Calculated properties

bare tetragonal W2N(001), of the β-Mo2N type versus amorphous HfO2 with 6.7 OH per nm², initial uptake of tetrakis(dimethylamido)hafnium with no inhibitor, precursor at 10 Pa by transition-state theory on r2SCAN+rVV10 (no better than guessing on published processes) (remark: this method missed its lab check on sticking probabilities; first steps on ideal surfaces, not a film's selectivity; one patch of a glass that a learned potential made; the slab has a lower form; this approach missed its lab check on selectivity; uptake on W2N(001) may be too high) → decimal log of the ratio of uptake rates on W2N(001) and on HfO2 at 150 °C 0.0, decimal log of the ratio of uptake rates on W2N(001) and on HfO2 at 250 °C 0.0, decimal log of the ratio of uptake rates on W2N(001) and on HfO2 at 350 °C 0.0